crystal, symmetry, case, observed, method, remark, heat of formation [eV per atom]
NbBr5, I4/m, -, "NbBr5 (phase not stated): formation enthalpy -131.53 kcal/mol, or -0.95062 eV/atom (298 K)", r2SCAN, doubtful: it includes the strain energy of another functional's geometry, -1.07
ordered In₀.₅Ga₀.₅N, P3m1, P3m1 order with 12% unlike pairs, -, MACE-MPA-0+D3(BJ) (machine-learned potential), -, -0.27
spinel MnGa₂O₄, -, -, -, LAK, doubtful: it includes the strain energy of another functional's geometry, -2.20
ordered Hf₀.₅Ti₀.₅Te₂, Pc, -, -, PBE, -, -0.56
YScB2N4, P4/mmm, -, -, LDA, doubtful: it includes the strain energy of another functional's geometry, -0.18
W₃Re, Pm3̄n, -, -, PBEsol, -, 0.03
ScSb₃Se₄Te₂, R3m, -, -, PBE+D3(BJ), -, -0.57
Zr₂NiAuIn, Cmmm, -, -, r2SCAN, doubtful: it includes the strain energy of another functional's geometry, -0.59
ZrTi3Si4, P21/m, -, -, r2SCAN, -, -0.82
Cu₂InAlSe₄, I4̄, -, -, PBEsol, -, -0.50
ordered Mg₀.₄Zn₀.₆O, R3m, -, -, PBEsol, -, -1.97
ordered ZnSe₀.₄Te₀.₆, R3m, -, -, PBEsol, -, -0.48
Mg₂NiF₆, P4₂/mnm, -, -, PBE+U, -, -3.35
RbLaRu₂O₆, P4/mmm, -, -, SevenNet-l3i5 (machine-learned potential), -, -1.65
CaAlGaSe4, I-4, -, -, PET-MAD-S 1.6 (machine-learned potential), -, -1.25
Mo₂IrCo, P3m1, -, -, PBEsol, -, 0.09
Ru₅Co₄Ni, P4/mmm, -, -, RPBE, doubtful: it includes the strain energy of another functional's geometry, 0.37
Ga₂NP, P3m1, -, -, PBE, -, -0.20
CoPt4Ni3Si8, Pm, -, -, PBE, -, -0.59
BaPbSn₂Se₆, P4/mmm, -, -, LAK, doubtful: it includes the strain energy of another functional's geometry, -0.47
PbSi₂Ge₃, C222, -, -, PW91, doubtful: it includes the strain energy of another functional's geometry, 0.16
Au₂AgSn, Amm2, -, -, MACE-MPA-0 (machine-learned potential), -, -0.07
Hf₃VN₄, Pm3̄m, -, -, PBE, doubtful, -1.45
ZrTiN2, P4/mmm, -, -, WC, doubtful: it includes the strain energy of another functional's geometry, -1.86